LaPd2Ga3 (P6/mmm, no. 191) by DFT-PBEsol → density of states N(E) averaged over approximately EF ± 0.4 eV 0.424 states/eV per atom
corundum-type V2O3 by DFT-r2SCAN → density of states N(E) averaged over approximately EF ± 0.4 eV 0.642 states/eV per atom, max. atomic spin moment ms 1.315 μB; vs observed: ordered moment = 1.2 μB (for V)
YCl, S substituting for Cl in a sheet, 5.56% S by DFT-r2SCAN → density of states N(E) averaged over approximately EF ± 0.4 eV 1.008 states/eV per atom
Hf4CN3 (Pm-3m), neutral H interstitial, 32-atom cell by DFT-r2SCAN → density of states N(E) averaged over approximately EF ± 0.4 eV 0.251 states/eV per atom
B2 MgSc, neutral missing Mg atom, 32-atom supercell by r2SCAN+D3(BJ)-ATM → density of states N(E) averaged over approximately EF ± 0.4 eV 1.068 states/eV per atom
Nb2Cr2CN (P4mm), O substituting for N, 1 in 4 by DFT-PBEsol → density of states N(E) averaged over approximately EF ± 0.4 eV 0.451 states/eV per atom
W2CuAl5 (Cmmm, no. 65), (110) biaxial strain, ε∥ = +1.6% by DFT-PBE → density of states N(E) averaged over approximately EF ± 0.4 eV 0.178 states/eV per atom
Sn3C2Ge (P3m1, no. 156), substitutional N on the C site (site 2 of 2), dopant: N, 12.5% by DFT-PBEsol → density of states N(E) averaged over approximately EF ± 0.4 eV 0.246 states/eV per atom
Ir by DFT-PBEsol → density of states N(E) averaged over approximately EF ± 0.4 eV 0.863 states/eV per atom
CsCl-type RuAl by DFT-PBEsol → density of states N(E) averaged over approximately EF ± 0.4 eV 0.733 states/eV per atom
Ga5AsSb4 (R3m, no. 160), substitutional Te on the Sb site (site 1 of 4), dopant: Te, 25% by DFT-PBEsol → density of states N(E) averaged over approximately EF ± 0.4 eV 0.269 states/eV per atom
Fe5Co4Ni (Cmmm), Mn substituting for Fe (next to 4 Co and 4 Ni), 10% Mn by DFT (LDA) → density of states N(E) averaged over approximately EF ± 0.4 eV 0.989 states/eV per atom, spin polarization P close to the Fermi level -55.53 %, total spin magnetic moment of the cell 42.05 μB, max. atomic spin moment ms 2.907 μB
Si2CGe (Cm, no. 8) by DFT-r2SCAN → density of states N(E) averaged over approximately EF ± 0.4 eV 0.110 states/eV per atom
Zn3CdTe4 (Pm-3m, no. 221) by DFT-PBEsol → density of states N(E) averaged over approximately EF ± 0.4 eV 0.395 states/eV per atom
ZrMoS4 (P-6m2) by optB88-vdW (remark: doubtful) → density of states N(E) averaged over approximately EF ± 0.4 eV 0.177 states/eV per atom
TiTaVMoSi8 (Pmm2, no. 25) by DFT-r2SCAN → density of states N(E) averaged over approximately EF ± 0.4 eV 0.425 states/eV per atom
WSiC2 (P63mc, no. 186), neutral missing W atom, 32-atom supercell by DFT-PBEsol → density of states N(E) averaged over approximately EF ± 0.4 eV 0.319 states/eV per atom
Pd3Ir2PtGe3 (Pm, no. 6) by vdW-DF-C09 → density of states N(E) averaged over approximately EF ± 0.4 eV 0.523 states/eV per atom, ΔE_mix vs. Pm PdPtGe and Pm PdIrGe -13.96 meV/atom
HfNb2C3 (C2/m, no. 12) by DFT-PBE → density of states N(E) averaged over approximately EF ± 0.4 eV 0.323 states/eV per atom
Pd5CaSe (P4/mmm, no. 123), substitutional Zn on the Ca site, 1/4 substitution by DFT-PBEsol → density of states N(E) averaged over approximately EF ± 0.4 eV 0.356 states/eV per atom
Ge3Sn (P-4m2), Al substituting for Ge (next to 4 Ge), 16.7% Al by DFT (LDA) → density of states N(E) averaged over approximately EF ± 0.4 eV 0.343 states/eV per atom
B2 RuTi by DFT (LDA) → density of states N(E) averaged over approximately EF ± 0.4 eV 0.291 states/eV per atom
HfZrTaSe6, sheet by DFT-PBE → density of states N(E) averaged over approximately EF ± 0.4 eV 0.325 states/eV per atom
CaCu5-type YNi5 by DFT-r2SCAN → density of states N(E) averaged over approximately EF ± 0.4 eV 0.875 states/eV per atom, spin polarization P close to the Fermi level -47.51 %, max. atomic spin moment ms 0.453 μB